Computed values

Mo2SeTe3 (space group Cm), sheet, 3 layers
functional: HISS
computed Eg^dir: 0.995 eV
orientationally averaged effective hole mass (harmonic average): 0.568 m0